## α-cristobalite SiO2(101) surface with 4.9 single silanol groups per nm², band of the C-C stretch of CH bonded to two C and Ru (the lower in wavenumber of 2 such; one mode per cell) at the reacting site before the step O-Ru(C5H5)* + HCOOH → O-Ru(O2CH)* + CpH (earlier: RuCp2 binds at O-H and loses Cp as CpH), supercell cross-section 1.6 nm²
rev-vdW-DF2 results
bond length averaged over the stretching bonds: 1.441 Å